Calculated properties

gaseous BBr3(OMe2), name: tribromo(dimethyl ether)boron by ωB97X-D3(BJ) -> largest Br-B-O angle 107 degrees